With harmonic transition-state theory on RPBE//rev-vdW-DF2, we obtain for the reaction Rh(CH3)(PF3)2* + H* → Rh(PF3)2* + CH4* on the Rh(100) surface (remark: a ligand is bound by another atom than usual; the barrier may be far too high, as the path may not begin at the reactant's lowest pose) a log10 k_b (s⁻¹ per site, unit coverages) at 300 °C of 5.7.

Calculations on the decomposition of Si3H8* to SiH3SiH2SiH2* + H* over silicon-terminated TaSi2(10-12) with preadsorbed iodine (6.5 atoms/nm²) (1.53 nm² surface supercell) with harmonic transition-state theory on RPBE//rev-vdW-DF2 (remark: the surface itself rearranges; an adsorbed state may be short-lived; the search may have missed a lower arrangement of the layer; the barrier may be far too high, as the top wasn't joined to the reactant; no saddle, as the path falls straight to the products; further bonds break past the saddle) yield a log10 k_b (s⁻¹ per site, unit coverages) at 300 °C of 4.8.

Calculations on the reaction Ir(EtCp)(chd)* → Ir(cyclo[C(CH2CH2)CHCHCHCH])(chd)* + H* on Ir(100) (chd: 1,3-cyclohexadiene) with harmonic transition-state theory on optB88-vdW//rev-vdW-DF2 (remark: the same calculation in rev-vdW-DF2 missed its lab check on barriers; an adsorbate's ring lies on the surface, and has nearly left its metal) yield a log10 k_b (s⁻¹ per site, unit coverages) at 300 °C of -26.1.

With harmonic transition-state theory on RPBE//rev-vdW-DF2, we obtain for the reaction Si3H8* → SiH3SiHSiH3* + H* on Si-terminated C54-TiSi2(111) precovered with 5.9 I per nm² (1.36 nm² cell) (remark: the surface itself rearranges; the layer rearranges into a higher form than its reference, and a lower one may exist; the layer has a lower arrangement that the search missed) a log10 k_b (s⁻¹ per site, unit coverages) at 300 °C of 9.5.

With harmonic transition-state theory on RPBE//rev-vdW-DF2, we obtain for the elementary step N2O* → NO* + N* on C2H5-covered Ru(0001) with 4.9 preadsorbed C2H5 per nm² (1.02 nm² surface supercell) (remark: the layer has a lower arrangement that the search missed; the layer rearranges into a higher form than its reference, and a lower one may exist; the search may have missed a lower arrangement of the layer) a log10 k_b (s⁻¹ per site, unit coverages) at 300 °C of -6.2.

With harmonic transition-state theory on rev-vdW-DF2, we obtain for the reaction SiCl4* → SiCl3* + Cl* on Si-terminated PtSi(011) (axes b < a < c) precovered with 5.1 Cl per nm² (1.58 nm² surface supercell) (remark: this method missed its lab check on clean surfaces' barriers; the surface itself rearranges; the layer rearranges into a higher form than its reference, and a lower one may exist; the barrier may be too high, as the path starts above the reactants' lowest state) a log10 k_b (s⁻¹ per site, unit coverages) at 300 °C of 6.2.

Calculations on the elementary step Al(CH3)3* → Al(CH3)2* + CH3* on NiAl(110) (Al/Ni termination) precovered with 2.4 acetylacetonate per nm² (1.64 nm² cell, acac: acetylacetonate) with harmonic transition-state theory on optB88-vdW//rev-vdW-DF2 (remark: the same calculation in rev-vdW-DF2 missed its lab check on clean surfaces' barriers) yield a log10 k_b (s⁻¹ per site, unit coverages) at 300 °C of 4.4.

Calculations on the reaction SiH2I2* → SiH2I* + I* on Ni/Si-terminated NiSi(111) precovered with 5.2 I per nm² (1.16 nm² cell) with harmonic transition-state theory on rev-vdW-DF2 (remark: this method missed its lab check on clean surfaces' barriers; the layer rearranges into a higher form than its reference, and a lower one may exist; an adsorbed state may be short-lived; the surface itself rearranges) yield a log10 k_b (s⁻¹ per site, unit coverages) at 300 °C of 1.7.